Calculated properties

We ran r²SCAN+rVV10 on rescaled r²SCAN geometries on the bound P–vacancy pair, with the vacancy on the Mo site, in MoN (molybdenum mononitride) (Pnma, orthorhombic) (P coordination: 3 N, incl. E_f(V_Mo) vs. elemental Mo, P source: PH3, H2 released) (remark: not checked against measurements; the defect's cell may have distorted, which slightly raises its energy) and found that its E_sol (no ZPE) is 3.55 eV and its ΔE_sol (with r2SCAN ZPE correction) is 3.37 eV. When Ga-La co-doped h-BN-like AlN (12.5% Ga, 12.5% La of cation sites), constrained to be planar (fully relaxed, single Al36Ga6La6N48 SQS) is calculated with DFT (LDA) (remark: not checked against measurements), the total energy difference with respect to the wurtzite phase is 271.5 meV per formula unit. We ran DFT-HSE06 on N incorporated on the O sublattice in ferroelectric orthorhombic hafnium oxide (4-fold Hf-coordinated O site, mean distance 2.18 Å, total magnetic moment 0 μB for q = +7 and 1 μB for q = +6) (remark: it has rearranged away from the named sites; one charge is never the lowest (negative U); an unsure charge correction; a lower structure may be missing) and found that its (7+/6+) defect level above the top of the valence band is 1.36 eV and its (7+/6+) defect level below the bottom of the conduction band is 4.73 eV. We ran DFT-r2SCAN on an O atom (bonded to 1 In and 2 Ga at 1.87 to 2.15 Å) in amorphous phase of In-Ga-Zn-O with 1:4:1 cation stoichiometry (defect-free, melt-quenched sample 5) (remark: such values missed their lab check; a learned potential made the glass) and found that its C_Q(¹⁷O) is 3.24 MHz and its η (EFG) is 0.78. When the band of the umbrella of CH3 bonded to Si (3 modes per cell) at the reacting site before the step O-SiMe3* + ZnEt2 → O-ZnEt* + SiMe3Et (earlier: SiMe3(NMe2) binds at O-H and loses NMe2 as HNMe2) on OH-terminated α-Al2O3(0001) with 15.3 bridging OH nm⁻² (simulation cell of 1.4 nm²) is calculated with DFT-PBEsol (remark: not checked against measurements), the surface-normal component of the infrared intensity per cell is 33 km/mol. We ran r²SCAN with HSE06 band edges on Ar at an interstitial site in fluorite calcium fluoride (Δμ_i = 0 for all elements, relative to the elemental phases) (remark: a lower state may be missing; not checked against measurements) and found that its defect formation energy at mid-gap is 3.40 eV and its most stable charge state with the Fermi level at midgap is 0.00 e. We ran r²SCAN+rVV10 on K at an interstitial site in stibnite antimony trisulfide (Pnma, orthorhombic) and found that its distance between K and its nearest neighbor S in the +1 charge state is 2.87 Å. When a defect pair of B incorporated on the C sublattice and Al incorporated on the Si sublattice in 4H-silicon carbide (P63mc, hexagonal) (ground-state structure at each charge state q) is calculated with DFT-HSE06 (remark: not checked against measurements), the ΔE_f (q = 0) at a hydrostatic volume change ΔV/V_0 = -1.5% is 179 meV, the ΔE_f (q = 0) at a hydrostatic volume change ΔV/V_0 = +1.5% is -179 meV, the formation enthalpy change of the defect in charge state 0 with -2% equibiaxial strain in the (001) plane is 284 meV, the formation enthalpy change of the defect in charge state 0 with +2% equibiaxial strain in the (001) plane is -377 meV, the change in defect formation energy at -1% strain under uniaxial stress along [100] for charge state 0, most favorable orientation is 8 meV and the change in defect formation energy at +1% strain under uniaxial stress along [100] for charge state 0, most favorable orientation is -139 meV. When the ligand transfer F* + SiCl2(CH3)2 → Cl* + SiFCl(CH3)2, which hands Cl to a top In atom (originally bonded to 3 O and 3 F) on F-terminated bixbyite In2O3(111) (3.4 F nm⁻²) (cell area 1.78 nm²) is calculated with HSE06-D3(BJ)//r²SCAN+rVV10 (remark: r2SCAN+rVV10 missed its lab check on barriers; a more strongly bound state lies off this path; the reagent may bind far more strongly at the surface's O), the overall activation energy with desorption included, taken as the largest climb from any state to a later one is 0.79 eV. We ran PBEsol on HSE06 geometries on a defect pair of Mn incorporated on the Ga sublattice and As incorporated on the N sublattice in wurtzite gallium nitride (charge +1, spin 3/2, about Cs symmetry, nucleus: As with 1 Mn at 2.28 Å and 3 Ga at 2.30 to 2.31 Å, part of the defect, 2.28 Å from the atom with the most spin) and found that its ⁷⁵As nuclear quadrupole coupling constant is 107 MHz and its spin density integrated over the atom's Voronoi cell is -0.072 electrons. We ran RPBE//r²SCAN+rVV10 on the reaction Si(SCH3)3* + CH3SH(g) → Si(SCH3)4* + H* (on O) at a top Si atom (originally bonded to 4 O) on amorphous SiO2 with 1.4 free OH groups per square nanometre (cell area 1.45 nm²) (remark: not checked against measurements; a state is an ion pair, not a neutral adsorbed molecule; a state may be metastable; one patch of a glass that a learned potential made; the site is in a strained three-membered ring; the surface is metastable, as it has a lower form) and found that its reaction energy of ligand uptake is 0.74 eV. When the gas-phase ligand exchange Sc(N(CH3)2)3 + Zn(C2H5)2 → Sc(N(CH3)2)2(C2H5) + Zn(N(CH3)2)(C2H5) is calculated with collision-limit rate theory on ωB97M-V//ωB97X-D3(BJ) (remark: not checked against measurements; no saddle was found, and the real rate may be far lower), the log10 of the upper-bound bimolecular rate constant in cm³/(molecule·s) at 100 °C (high-pressure limit) is -19.0, the log10 of the upper-bound bimolecular rate constant in cm³/(molecule·s) at 200 °C (high-pressure limit) is -16.7, the log10 of the upper-bound bimolecular rate constant in cm³/(molecule·s) at 300 °C (high-pressure limit) is -15.2 and the log10 of the upper-bound bimolecular rate constant in cm³/(molecule·s) at 400 °C (high-pressure limit) is -14.2. When the reaction GaI* + F* + SiI4(g) → GaI2* + SiFI3(g) at the added Ga atom (originally bonded to 6 F) on GaF3(01-12) with one added GaF3 unit (2.01 nm² cell) is calculated with RPBE//r²SCAN+rVV10 (remark: not checked against measurements), the reaction energy of ligand uptake is -0.73 eV. We ran rev-vdW-DF2 on bond scission in adsorbed SiFCH3 yielding SiCH3* + F* on the Ni/Si termination of NiSi(010) (Miller indices for b < a < c) (remark: this method missed its lab check) and found that its barrier height from the adsorbed reactant to the transition state is 0.22 eV. We ran DFT-r2SCAN on an O atom (bonded to 2 In and 1 Ga at 1.89 to 2.19 Å) in a-InGaO (In:Ga = 1:2) (defect-free, melt-quenched sample 5) (remark: such values missed their lab check; a learned potential made the glass) and found that its C_Q(¹⁷O) is 3.81 MHz and its η (EFG) is 0.87. We ran rev-vdW-DF2 on an ordered monolayer of the thiol C6H5F9S (R-SH → RS* + ½ H2, R = 1H,1H,2H,2H-perfluorohexyl) on bare Ir(111) substrate (2.62 × 10¹⁴ molecules/cm², 1 per cell) (remark: not checked against measurements) and found that its work function Φ of the uncoated substrate is 5.79 eV.